Computed values

## ScHfIrPd in F-43m, #216, neutral Hf<sub>Ir</sub> defect, supercell of 32 atoms
GGA-PBEsol results
density of states within about 0.4 eV of the Fermi level: 0.761 states/eV per atom